[LAK on r2SCAN geometries] InGaZnO4 (amorphous, low density, 4.75 g/cm³), O atom (bonded to 1 In, 1 Ga and 1 Zn at 1.90 to 2.12 Å), defect-free, quenched sample 5 (remark: such values missed their lab check; a learned potential made the glass): quadrupole coupling C_Q of ¹⁷O = 5.37 MHz